Computed values

Within r2SCAN+SOC, rhenium replacing molybdenum (12-fold site) in Mo3Al8 (No. 12) (1 out of 9) is found to have a N(E) within ~0.4 eV of E_F of 0.217 states/eV per atom.
The (010) surface of RuBiAs (P21/c) (9.7 Å film) was studied in PBEsol, where its vacuum work function equals 4.44 eV.
Within r²SCAN, Ti2CdAu (P21/m) is found to have a volume per atom of 17.7 Å³ per atom.
B5P2AsBi2 (P1) was studied in PBEsol, where its v_t (polycrystal) equals 3.979 km s⁻¹ and its Debye temperature from elastic constants equals 530.0 K.
Within optPBE-vdW, Au3Ag12Cu (No. 123) (remark: doubtful) is found to have a N(E) within ~0.4 eV of E_F of 0.290 states/eV per atom.
Gd3SbO7 (Cmcm) was studied in HSE06, where its computed widest DOS gap near the Fermi level E_F equals 4.513 eV, its computed gap between the highest occupied and lowest unoccupied levels equals 4.513 eV and its maximum atom-resolved spin moment equals 6.944 μ_B.
Silicon replacing nitrogen (site 2 of 2) in beta-Ge3N4 (1 out of 16) was studied in r²SCAN, where its unit-cell parameter a equals 8.307 Å, its unit-cell edge length c equals 3.068 Å, its mean dopant-site bond length (CN = 3) equals 2.156 Å and its relative variation of the volume per atom equals 5.926 %.
TeAsCl (P63mc) was studied in rVV10, where its volume per atom equals 27.6 Å³ per atom.